DFT results

HfTe$_2$ (P6$_3$mc) (+1% biaxial strain parallel to (0001)) was studied in rev-vdW-DF2, where its density of electronic states g(E) within roughly 0.2 eV on either side of the Fermi level equals 0.291 states/eV per atom, its energy relative to the unstrained structure equals 1.203 meV/atom and its average in-plane stress (tensile positive) equals 0.762 GPa.
NbTa$_2$W$_2$ (C2/m) was studied in DFT (PBEsol), where its density of electronic states g(E) within roughly 0.2 eV on either side of the Fermi level equals 0.852 states/eV per atom, its Voigt–Reuss–Hill shear modulus equals 65.91 GPa, its Young's modulus (Voigt–Reuss–Hill average) equals 181.3 GPa, its VRH Poisson's ratio equals 0.375, its longitudinal sound speed in the polycrystalline material equals 4.494 km/s and its transverse sound velocity v$_t$ of the polycrystalline aggregate equals 2.007 km/s.
BHf$_2$Se (P6$_3$/mmc) (constrained to the Hf$_2$CSe lattice) was studied in HSE06 hybrid DFT, where its density of electronic states g(E) within roughly 0.2 eV on either side of the Fermi level equals 0.314 states/eV per atom.
Within HSE06 hybrid DFT, AuZn$_4$ (I4/mmm) is found to have a density of electronic states g(E) within roughly 0.2 eV on either side of the Fermi level of 0.205 states/eV per atom.
C$_4$Hf$_2$NbTa (P2/m) was studied in HSE06 hybrid DFT, where its density of electronic states g(E) within roughly 0.2 eV on either side of the Fermi level equals 0.261 states/eV per atom.
Within MS-PBEl, AlCu (Pmmm) (constrained to the PtAl lattice) is found to have a density of electronic states g(E) within roughly 0.2 eV on either side of the Fermi level of 0.361 states/eV per atom.
TiAl2 (Pmmn) was studied in optB88-vdW, where its density of electronic states g(E) within roughly 0.2 eV on either side of the Fermi level equals 0.695 states/eV per atom.
Rh$_3$Sn (Pm-3m) was studied in DFT-LDA, where its density of electronic states g(E) within roughly 0.2 eV on either side of the Fermi level equals 1.085 states/eV per atom and its ⟨v$_F$⟩ equals 3.169 10⁵ m/s.
Au$_3$In$_2$Sn (R32) was studied in HSEsol+SOC, where its density of electronic states g(E) within roughly 0.2 eV on either side of the Fermi level equals 0.356 states/eV per atom.
Within r2SCAN+rVV10, HfMnRhTi (P4mm) is found to have a density of electronic states g(E) within roughly 0.2 eV on either side of the Fermi level of 0.224 states/eV per atom and a ⟨v$_F$⟩ of 3.938 10⁵ m/s.
Within LAK, IrPd2Zn (I4/mmm) is found to have a density of electronic states g(E) within roughly 0.2 eV on either side of the Fermi level of 1.131 states/eV per atom and a ⟨v$_F$⟩ of 2.146 10⁵ m/s.
Within HSE06 hybrid DFT, CaPdSn (P4/nmm) is found to have a density of electronic states g(E) within roughly 0.2 eV on either side of the Fermi level of 0.498 states/eV per atom.
Within MS2, PtRuScZr (F-43m) (+2% biaxial strain in (001), no Poisson relaxation) is found to have a density of electronic states g(E) within roughly 0.2 eV on either side of the Fermi level of 0.726 states/eV per atom, a ⟨v$_F$⟩ of 4.310 10⁵ m/s, an energy relative to the unstrained structure of 13.56 meV/atom and an average in-plane stress (tensile positive) of 6.293 GPa.
Within SCAN+rVV10, Rh$_5$Sn (Cmmm) is found to have a density of electronic states g(E) within roughly 0.2 eV on either side of the Fermi level of 1.139 states/eV per atom.
purple plague (Al$_2$Au) (Fm-3m) (-0.5% biaxial strain parallel to (111)) was studied in r2SCAN meta-GGA, where its density of electronic states g(E) within roughly 0.2 eV on either side of the Fermi level equals 0.293 states/eV per atom, its ⟨v$_F$⟩ equals 11.20 10⁵ m/s, its energy relative to the unstrained structure equals 0.480 meV/atom and its average in-plane stress (tensile positive) equals -0.921 GPa.
Within r2SCAN-L, Hf2PdNi3Al2 (P-4m2) is found to have a density of electronic states g(E) within roughly 0.2 eV on either side of the Fermi level of 0.671 states/eV per atom.
AlC$_2$Ta$_2$Zr$_3$ (P3m1) was studied in HSE03+SOC, where its density of electronic states g(E) within roughly 0.2 eV on either side of the Fermi level equals 0.512 states/eV per atom.
Sc2AgAl (Cmcm) (on the lattice of Sc2AgZn) was studied in DFT (PBEsol), where its density of electronic states g(E) within roughly 0.2 eV on either side of the Fermi level equals 0.803 states/eV per atom.
Within DFT (PBEsol), YTa2Si2C (P4/mmm) (on the lattice of YMo2Si2C) is found to have a density of electronic states g(E) within roughly 0.2 eV on either side of the Fermi level of 0.398 states/eV per atom, a polarization-averaged intraband plasma energy of 3.573 eV, an intraband plasma energy for polarisation parallel to the basal plane of 3.861 eV, a c-axis Drude plasma frequency of 2.911 eV, an orientation-averaged ρλ product of 18.63 10⁻¹⁶ Ω m² and a basal-plane ρλ of 15.66 10⁻¹⁶ Ω m².
CSiW$_2$ (Pmc2$_1$) (constrained to the Ti$_2$CSi lattice) was studied in HSE06 hybrid DFT, where its density of electronic states g(E) within roughly 0.2 eV on either side of the Fermi level equals 0.365 states/eV per atom.
SbRh3 (Pm-3m) (+2.4% biaxial strain in the (001) plane) was studied in OFR2, where its density of electronic states g(E) within roughly 0.2 eV on either side of the Fermi level equals 0.591 states/eV per atom, its ⟨v$_F$⟩ equals 3.207 10⁵ m/s, its energy relative to the unstrained structure equals 16.81 meV/atom and its average in-plane stress (tensile positive) equals 7.508 GPa.
F$_6$RhSr (R-3) (constrained to the CaRhF$_6$ lattice) was studied in N12, where its density of electronic states g(E) within roughly 0.2 eV on either side of the Fermi level equals 0.935 states/eV per atom, its DOS spin polarization near E$_F$ equals -97.21 % and its maximum local spin moment equals 0.662 μ_B.
monoclinic P$_2$W ([100] axis strained by +3%, remaining dimensions unchanged) was studied in HSE06 hybrid DFT, where its density of electronic states g(E) within roughly 0.2 eV on either side of the Fermi level equals 0.187 states/eV per atom, its energy relative to the unstrained structure equals 18.19 meV/atom and its uniaxial stress (+ tensile, − compressive) equals 12.87 GPa.
delta-Al$_3$Ni$_2$ ([11-20] axis strained by -3%, remaining dimensions unchanged) was studied in optB88-vdW, where its density of electronic states g(E) within roughly 0.2 eV on either side of the Fermi level equals 0.255 states/eV per atom.